When Zn₄SiGe₃O₁₂ (P1̄) is calculated with HSE06 (remark: doubtful: it includes the strain energy of another functional's geometry), the enthalpy of mixing ΔH_mix from the Pnma end members ZnGeO₃ and ZnSiO₃ is 5.078 meV atom⁻¹.